Computed values

TaC (Fm-3m), dissolved In, rich limits set by the pure elements or spontaneous vacancies, ignoring other compounds by RPBE on r²SCAN geometries (remark: the same calculation in r2SCAN missed its lab check) => equilibrium activation energy of diffusion by C vacancies, from its most stable site (Ta-rich) 6.38 eV, equilibrium activation energy of diffusion by C vacancies, from its most stable site (C-rich) 7.63 eV
zirconium monocarbide (ZrC) (No. 225), cobalt impurity atoms dissolved, Δμi ≤ 0 and vacancy E_f ≥ 0 as the only bounds on the rich limits, no limits from other compounds by r²SCAN (remark: this method missed its lab check) => equilibrium activation energy of diffusion by C vacancies, from its most stable site (Zr-rich) 2.16 eV, equilibrium activation energy of diffusion by C vacancies, from its most stable site (C-rich) 3.96 eV